Y₂Pt₃Cu₁₄ in R32 was studied in DFT-r2SCAN, where its crystallographic density Dx equals 10.31 g/cm³, its signed distance to the hull of all other phases (positive above) equals 43 meV/atom, its E_coh equals 4.49 eV per atom and its density of states at the Fermi level equals 0.33 per eV per atom. Within DFT-HSE06, ordered NI₀.₅Br₀.₅O₃ in P1 is found to have a calculated band gap of 3.09 eV. NbSb in P6₃/mmc was studied in DFT-PBE, where its magnetic moment per atom equals 0.00 μB per atom. Cs₆SrS₄ in P6₃mc was studied in DFT-r2SCAN, where its magnetic moment per atom equals 0.00 μB per atom. Within DFT-r2SCAN, Pt₁₅Al₄B in P4mm is found to have a cell volume per atom of 15.2 Å³ per atom. Within DFT-HSE06, K4PdSe4S in Pmm2 is found to have a calculated band gap of 1.53 eV. ZrTi₂O in Cmmm was studied in DFT-r2SCAN, where its crystallographic density Dx equals 5.69 g/cm³, its E_coh equals 6.03 eV per atom and its density of states at the Fermi level equals 0.572 per eV per atom. Within r²SCAN+rVV10, Bi2O3 in Pmn21 is found to have a ΔHf of -1.26 eV per atom. In the lab, Bi2O3 (monoclinic, P21/c) shows a formation enthalpy of -574 kJ/mol, or -1.19 eV/atom (298 K). Within DFT-r2SCAN, KNi₂SnAs in P3m1 is found to have a magnetic moment per atom of 0.00 μB per atom. Within DFT-r2SCAN, MgPtH₆ in Fm3̄m is found to have a magnetic moment per atom of 0.00 μB per atom. Fr4TlIBr4 in Cm was studied in r²SCAN+rVV10, where its crystallographic density Dx equals 6.37 g/cm³. Rb₃Te₂S in P6̄2m was studied in r²SCAN+rVV10, where its crystallographic density Dx equals 3.57 g/cm³, its signed distance to the hull of all other phases (positive above) equals 37 meV/atom and its E_coh equals 2.79 eV per atom. Within r²SCAN+U, NaTi₂VO₆ in C2/m is found to have a crystallographic density Dx of 3.85 g/cm³ and a signed distance to the hull of all other phases (positive above) of 24 meV/atom. Within a learned potential, which relaxed it where DFT didn't, Ba2TiAsO2 in P4/mmm is found to have a MLIP-relaxed volume of 19.78 Å³ per atom, a formation energy after relaxation with a machine-learned potential only of -2.268 eV per atom and a distance to the convex hull for the structure optimised solely with a machine-learnt potential of 174 meV/atom. CaGeF6 in Pna21 was studied in DFT-HSE06, where its ΔHf equals -3.17 eV per atom. Within r²SCAN+U, Cr2O3(AsO4) in P1 is found to have a ΔHf of -1.69 eV per atom. Within a learned potential, on a structure that the potential relaxed and DFT didn't, Te2Cl in Pnma is found to have a volume after relaxation with a machine-learning interatomic potential instead of DFT of 30.09 Å³ per atom, a MLIP formation energy (MLIP-relaxed structure, no DFT relaxation) of -0.273 eV per atom and a machine-learned force field energy above the hull of competing phases (MLFF-optimised geometry, not optimised by DFT) of 18 meV/atom. Li8V9O12(AsO4)7 in Pm was studied in r²SCAN+U, where its cell volume per atom equals 11.4 Å³ per atom. Within DFT-PBE, CaY₃H₄ in R3̄m is found to have a highest magnetic moment on any atom of 0.06 μ_B, a spontaneous magnetization of 0.04 T, a spin polarization ratio at the Fermi energy (absolute value) of 35 % and an energy advantage of parallel spin alignment over the best alternative arrangement of 4 meV per magnetic atom. CaCoTc₂O₆ in Pmc2₁ was studied in r²SCAN+U, where its crystallographic density Dx equals 5.92 g/cm³ and its signed distance to the hull of all other phases (positive above) equals 44 meV/atom. Within r²SCAN+U+rVV10, K2MnF5 in C2/c is found to have a crystallographic density Dx of 2.98 g/cm³ and a signed distance to the hull of all other phases (positive above) of -10 meV/atom. Measurements on K2MnF5 (phase not stated) find a density of 2.985 g/cm³ (298 K). La₂MgVO₆ in R3̄ was studied in r²SCAN+U, where its crystallographic density Dx equals 6.26 g/cm³ and its signed distance to the hull of all other phases (positive above) equals -22 meV/atom. Within DFT-r2SCAN, KZnP in P-6m2 is found to have a magnetic moment per atom of 0.00 μB per atom. Tl₃SeF in R3̄ was studied in vdW-DF-cx, where its calculated band gap equals 0.45 eV. Sb2O5 in C2/c was studied in DFT-r2SCAN, where its ΔHf equals -1.42 eV per atom. Experiment gives it a formation enthalpy of -234 kcal/mol (298 K). Within DFT-r2SCAN, Cs₃Pb₃Bi in R3c is found to have a magnetic moment per atom of 0.00 μB per atom. VCoAs in F4̄3m was studied in DFT-r2SCAN, where its crystallographic density Dx equals 7.35 g/cm³, its signed distance to the hull of all other phases (positive above) equals 69 meV/atom, its E_coh equals 4.46 eV per atom and its density of states at the Fermi level equals 0.80 per eV per atom. lithium strontium orthosilicate in I4̄2m was studied in DFT-r2SCAN, where its incompressibility equals 99 GPa. Within DFT-HSE06, Sr₂CaBr₆ in Pnma is found to have a calculated band gap of 5.67 eV. Within DFT-PBE, CsAuCl₂F in I4/mmm is found to have a crystallographic density Dx of 4.80 g/cm³, a signed distance to the hull of all other phases (positive above) of 41 meV/atom and an E_coh of 2.85 eV per atom. ThIr₂Sn₂ in P4/nmm was studied in DFT-r2SCAN, where its modulus of rigidity equals 30 GPa and its E equals 84 GPa. NaIrPtP2 in P3121 was studied in DFT-PBE, where its crystallographic density Dx equals 8.38 g/cm³, its E_coh equals 4.74 eV per atom and its density of states at the Fermi level equals 0.15 per eV per atom.